Calculated properties

1. NiAg₂Cu₄ [I4mm, tetragonal], neutral Ni-on-Cu antisite defect (next to 12 Cu and 1 Ni), 35-atom cell, μ_i = μ_i(pure element): DFT-PBEsol formation energy 0.08 eV